Calculated properties

* Ru(0001)/a-SiO₂/Ru(0001) stack with 1.1 extra O atoms per nm², Ru atom (bonded to 1 Si at 2.34 Å and 9 Ru at 2.54 to 2.74 Å; in the electrode's outer plane) in a stack: r2SCAN ΔSCF (remark: atoms' shifts narrowly missed their lab check; one small model of the interface) EB^F(Ru 3d, solid) − EB^V(Ru 3d, RuO₄ gas) -15.48 eV, EB(Ru 3d) − mean EB(Ru 3d, electrode interior) -0.36 eV
* amorphous HfO₂ sandwiched between two Ru(0001) electrodes, Ru atom (bonded to 12 Ru at 2.64 to 2.71 Å; 4.2 Å into the electrode from the electrode's outer plane) in a stack: LAK ΔSCF on r2SCAN geometries (remark: atoms' shifts narrowly missed their lab check; one small model of the interface; the stack has a lower, rebuilt form) EB^F(Ru 3d, solid) − EB^V(Ru 3d, RuO₄ gas) -15.25 eV, EB(Ru 3d) − mean EB(Ru 3d, electrode interior) -0.01 eV